revTPSS gives NaRa2ReO6 (space group Fm-3m, #225) a formation energy of -2.23 eV per atom.

GGA-PBEsol gives Mg2HfBiO6 (space group R3) a volume of 11.9 Å³ per atom.